Calculated properties

## Y8IrZn2 (C2/m)
r²SCAN results
shortest distance between two atoms: 2.818 Å

## LaSeO3F (P2_1/m)
HSE results
shortest distance between two atoms: 1.663 Å

## Hf8C2N3 (C2/m)
r²SCAN results
shortest distance between two atoms: 2.200 Å

## ScPdIn2 (C2/m)
r²SCAN results
shortest distance between two atoms: 2.772 Å